With PBE, we obtain for MgTi3Ru2Pt2 (P4/nmm) a formation energy of -0.73 eV/atom.
Calculations on cubic Ba2CrNpO6 (Fm-3m, cubic) with r2SCAN+U yield a formation energy of -3.16 eV/atom.
With r2SCAN, we obtain for Mn2VO4 (Cmc21) a formation energy of -2.23 eV/atom.
With r2SCAN, we obtain for orthorhombic B2NbNi (Pnma, orthorhombic) a formation energy of -0.66 eV/atom.
With r2SCAN, we obtain for tetragonal GeHf2O8Zr (I-42m, tetragonal) a formation energy of -3.30 eV/atom.
Calculations on huntite-type Al3B4O12Tb with PBE yield a formation energy of -2.81 eV/atom.
With r2SCAN+U, we obtain for triclinic Mn2O6ScW (P1, triclinic) a formation energy of -2.53 eV/atom.
Calculations on Sr2CoN2 (I4/mmm) with PBE yield a formation energy of -0.49 eV/atom.
Calculations on orthorhombic CaF6Mn2 (Immm, orthorhombic) with r2SCAN yield a formation energy of -3.31 eV/atom.
With r2SCAN, we obtain for cubic MnO6Pb2Te (Fm-3m, cubic) a formation energy of -1.39 eV/atom.
Calculations on CsAgAu2S2 (C2/m) with r2SCAN yield a formation energy of -0.57 eV/atom.
With r2SCAN+U, we obtain for rhombohedral CuFe2O3 (R3m, rhombohedral) a formation energy of -1.27 eV/atom.
Calculations on orthorhombic I2In (Pnna, orthorhombic) with r2SCAN+rVV10 yield a formation energy of -0.58 eV/atom.
Calculations on orthorhombic Cr2MoO8V (Imm2, orthorhombic) with r2SCAN+U yield a formation energy of -2.23 eV/atom.
Calculations on rhombohedral Ba2ISb (R-3m, rhombohedral) with r2SCAN+rVV10 yield a formation energy of -1.67 eV/atom.
With r2SCANh, we obtain for tetragonal BaCuFTe (P4/nmm, tetragonal) a formation energy of -2.21 eV/atom.